Compound & Space group & Case & Method & Remark & Result \\
\hline
W_4 cluster on a 1T-PtSe₂ monolayer & - & - & r2SCAN+rVV10 & this method missed its lab check; reactions weren't searched for, so a lower one may exist & energy of the surface-bond-breaking configuration relative to the lowest-energy intact configuration -8.02 eV \\
Si(111), with one H on each top Si atom & - & etch step (*Si)SiH(OH)2 + H2O(g) → *SiH + SiH(OH)3(g) (H2O breaking the last Si-Si back bond), 1.15 nm² cell & r2SCAN+rVV10 & not checked against measurements & reactant adsorption energy before reaction (negative means binding) -0.45 eV; ΔE (separated reactants → separated products) -0.93 eV; reaction energy before product desorption, relative to the separated reactants -1.13 eV; product desorption energy 0.21 eV \\
(10-10)-cut slab of B4 (wurtzite, P63mc) ZnO with 2 cationic layers and vacuum on both sides & - & zero adsorbate coverage & r2SCAN+rVV10 & this method missed its lab check; the film left that phase as it relaxed, and what it became depends on the search & surface relaxation of the metal-layer spacing d_1,2 compared with the bulk crystal (first layer outermost, mean of both surfaces) -5.4 % \\
gas-phase dissociation AsH(vinyl) → AsH + C2H3 & - & - & B2GP-PLYP-D3(BJ)//ωB97X-D3(BJ) & not checked against measurements & energy required to break the bond at T = 0 K 2.98 eV \\
the (133) twin boundary in C54 TiSi2 & - & with a the shortest axis and c the longest & r2SCAN & - & radius of the largest interstitial hole, to the nearest nucleus 1.80 angstrom \\
dehydrated amorphous SiO₂ with strained, exposed Si and a free OH density of 1.4 nm⁻² & - & band of the antisymmetric Si-O stretch of O bonded to two Si (one mode per cell) at the reacting site after the step O-H* + SiMe3(NMe2) → O-SiMe3* + HNMe2, 1.5 nm² surface cell & r2SCAN+rVV10 & not checked against measurements; one small patch, and a learned potential made the glass; the product may have lower forms & absolute IR intensity A per cell (E-field perpendicular to the surface) 140 km/mol \\
amorphous HfO₂ with 6.7 OH/nm² & - & reaction O-H* + HfI4 → O-HfI3* + HI at a full inhibitor layer of acetylacetone (enol) (bound by Hacac + OH* → C5H7O2* + H2O; 3.3 per nm²), less one molecule per cell,, lateral cell area 1.19 nm², under 10 Pa of gas & transition-state theory on r2SCAN+rVV10 & not checked against measurements; an unconfirmed saddle; one patch of a glass that a learned potential made; with estimated vibrations & Arrhenius parameter Ea for the rate constant from the adsorbed state at 250 °C 1.23 eV; log10 of the first-order pre-exponential factor for reaction of the adsorbed species in s⁻¹ at 250 °C 13.1; log10 k_fwd (k_fwd in s⁻¹, adsorbed reactant) at 250 °C 1.2; log10(k_rev/s⁻¹) at 250 °C -1.4; lg of the reactive collision probability at the surface at 250 °C -3.8 \\
gas-phase reaction AsCl2(hmds) → AsCl2 + hmds & - & hmds: bis(trimethylsilyl)amido & a collision-limit estimate on PBE0-D3(BJ) & not checked against measurements & maximum possible log10 k∞ at 200 °C, k∞ in s⁻¹ -12.4; maximum possible log10 k∞ at 300 °C, k∞ in s⁻¹ -6.6; maximum possible log10 k∞ at 400 °C, k∞ in s⁻¹ -2.5 \\
bare Ru(0001) & - & N atom (bonded to 2 C and Si, and to Ru of the surface; one of 3 alike) of intact adsorbed SiH(NMe2)3, coverage 0.99 per nm² & r2SCAN+rVV10 & at best metastable, as a reacted form is lower & distance from N to its nearest bonded C neighbour 1.48 angstrom; longest N–C bond length 1.49 angstrom; d_N-Si 1.80 angstrom; N–Ru(surf) bond length 2.23 angstrom; height above the topmost non-hydrogen atom of the adsorbate-free surface 2.3 angstrom \\
non-crystalline Ga₂O₃ & - & O atom (neighbours Ga at 1.89 Å (which has 4 O), Ga at 1.95 Å (4 O), Ga at 1.99 Å (5 O); H at 1.54 Å; 1.54 Å from the defect) with the most spin in its sphere at interstitial H (charge 0; as H on metal; nearest metals Ga at 1.8 Å, Ga at 1.9 Å, Ga at 2.4 Å, Ga at 2.9 Å and Ga at 3.0 Å) & HSE06 on r2SCAN geometries & a learned potential made the glass; the structure isn't a minimum in HSE06; this form is never the stable one in HSE06 & ¹⁷O isotropic hyperfine coupling constant -162 MHz; principal ¹⁷O HFCC (smallest in magnitude) -120 MHz; intermediate-magnitude principal component of the oxygen-17 hyperfine interaction -121 MHz; ¹⁷O hyperfine principal value (largest in magnitude) -247 MHz \\
HfCp2Cl2 adsorbed on hydroxylated anatase TiO2(001), with 4.7 terminal OH per nm² & - & adsorbed without dissociation, 0.78/nm² & HSE06-D3//r2SCAN+rVV10 & not checked against measurements; the real surface's reconstruction is left out & E_slab+ads − E_slab − E_ads,free -1.21 eV \\
bare (111)-oriented Cu₂O surface & - & ordered monolayer of the thiol C7H8S (R-SH → RS* + H*, R = benzyl, H* on a surface anion), surface density 3.23 molecules per nm², 1 in each cell & rev-vdW-DF2 & this kind of calculation missed its lab check; a non-stoichiometric surface may be more stable; includes a rearrangement of the surface & monolayer thickness (top atom of the uncoated surface to top atom of the molecules, excluding H) 5.1 angstrom \\
an isolated pair of neutral As and Nb atoms & - & lowest electronic state found, spin-unrestricted & scalar-relativistic r2SCAN & - & total spin squared ⟨S²⟩ at an interatomic distance of 0.3 Å 2.00; total spin squared ⟨S²⟩ at an interatomic distance of 0.35 Å 2.00; total spin squared ⟨S²⟩ at an interatomic distance of 0.4 Å 2.00; total spin squared ⟨S²⟩ at an interatomic distance of 0.45 Å 2.01; total spin squared ⟨S²⟩ at an interatomic distance of 0.5 Å 0.00; total spin squared ⟨S²⟩ at an interatomic distance of 0.6 Å 0.00 \\
RuAl(110) (clean surface) & - & Al atom (in C2H6Al; bonded to 2 C, and to 2 Ru of the surface) of reacted AlMe2Cl (split into C2H6Al (on Ru) and Cl (on Al and Ru)), 1.00 nm⁻² coverage & PBEsol ΔSCF on r2SCAN+rVV10 geometries & its lab check passed, but had no case like this; other products may be lower & XPS chemical shift of Al 2p3/2 from the substrate component 0.94 eV \\
KCu4As2 & R-3m & r2SCAN structure & PBEsol + Boltzmann transport with a constant mean free path & not checked against measurements & transverse orbital magnetoresistance Δρ/ρ at Bλ = 100 T nm (averaged over three axes) 1.3 %; transverse orbital magnetoresistance Δρ/ρ at Bλ = 1000 T nm (averaged over three axes) 45 %; longitudinal Lorentz-force magnetoresistance Δρ/ρ0 (three-axis mean, B × mean free path = 100 T nm) 1.0 %; longitudinal Lorentz-force magnetoresistance Δρ/ρ0 (three-axis mean, B × mean free path = 1000 T nm) 14 % \\
alpha-Al₂O₃ & R-3c & N at the O position next to N at the O position, charge -1, spin 1/2, about C1 symmetry, nucleus: Al with 5 O at 1.87 to 1.98 Å and 1 N at 1.99 Å, 4.58 Å from the atom with the most spin & HSE06 & the isotropic part lacks core polarization & smallest-magnitude principal value of the ²⁷Al hyperfine tensor 43.2 MHz; intermediate-magnitude principal value of the ²⁷Al hyperfine tensor 43.3 MHz; largest-magnitude principal value of the ²⁷Al hyperfine tensor 60.4 MHz \\
beta-Si₃N₄ & - & missing N atom next to a Si-on-N antisite, at N sites with 3 Si neighbors (average 1.74 Å) and 3 Si neighbors (average 1.74 Å), spin moment 0 μB in the 0 charge state and 1 μB in the -1 charge state, with the 0 charge state in a metastable structure & DD-r2SCAN & one charge is never the lowest (negative U); such barriers missed their lab check, and real ones can be far lower & Marcus-theory energy barrier to hole capture, initial charge -1 2.25 eV \\
the gas-phase reaction LuEt3 → LuHEt2 + C2H4 & - & - & ωB97M-V//PBE0-D3(BJ) & not checked against measurements & ΔH_rxn at 298 K 112.4 kJ mol⁻¹; free energy change ΔG for the reaction at 298 K, 1 bar 65 kJ mol⁻¹; free energy change ΔG for the reaction at 500 K, 1 bar 30 kJ mol⁻¹; free energy change ΔG for the reaction at 700 K, 1 bar -3 kJ mol⁻¹ \\
Rh & Fm-3m & isolated 0.88 nm thick (111) slab, 4 atomic layers thick, [1-21] transport direction, T = 300 K & RPBE on rescaled r2SCAN geometries & not checked against measurements & ballistic conductance divided by width (Gb/W) 20.5 G₀/nm; ballistic conductance normalised to cross-sectional area 1.79 ×10¹⁵ S/m²; bulk-normalized ballistic conductance per area 0.793; conductivity relative to bulk at the same constant relaxation time 0.702 \\
amorphous indium gallium zinc oxide with an atomic ratio of In:Ga:Zn = 1:2:1 & - & Ga atom (bonded to 5 O at 1.82 to 2.10 Å), defect-free quenched configuration #1 & r2SCAN with semicore states & such values missed their lab check; a learned potential made the glass & ⁷¹Ga C_Q -20.2 MHz \\
selenium at the Σ5 (210)[001] symmetric tilt grain boundary in fcc copper & - & one impurity atom per 0.86 nm² & r2SCAN & only its sign was checked against measurements & ΔW_sep per solute atom (Rice-Wang), solute at the most stable site of either fracture surface, negative for embrittlement -1.94 eV; change in work of separation per unit area (solute at its most stable site on either fracture surface) -0.36 J/m2 \\
substitutional F at the O site in a-InGaZnO with In:Ga:Zn = 3:1:1 & - & parent site O, CN = 4: Ga 1.87 Å, In 2.18 Å, In 2.25 Å, In 2.30 Å, Fermi level: CBM, references: ½F₂, ½O₂ & HSE06 (relaxed in HSE06) & a learned potential made the glass; not checked against measurements; one site in one model & formation energy at charge +1 -0.66 eV \\
amorphous InGaZnO₄ cooled from the melt at 270 K/ps & - & Zn atom (bonded to 4 O; 2.91 Å from the defect) at interstitial H (charge +1; as a hydroxyl; nearest metals Ga at 2.4 Å, In at 2.6 Å, In at 2.8 Å, Zn at 2.9 Å and Ga at 3.1 Å) & r2SCAN & not checked against measurements; a learned potential made the glass; without the cell's charged background, about 0.2 eV higher per unit of positive charge; with the core hole its sign may differ & initial-state Zn 1s core-level binding energy shift relative to the Zn average in the defect-free film -0.59 eV; ΔEB(Zn 1s, initial state) with respect to the same site in the defect-free cell -0.01 eV \\
the aqueous cleavage of the Si-Si bond of SiH(SiH3)2-SiH3 (a cluster model of silicon) by OH⁻ with N(CH3)4⁺ & - & 3 further explicit waters, etchant at 1 mol/L, its parts already together, associative path & LC-ωPBE-D3(BJ)/SMD//B3LYP-D4 & this method missed its lab check & Gibbs free energy barrier at 25 °C (largest rise from the reactants or any preceding minimum) 72.5 kJ mol⁻¹; base-10 logarithm of the per-bond Eyring rate in s⁻¹ at 25 °C and a pre-associated etchant concentration of 1 mol L⁻¹ 0.1 \\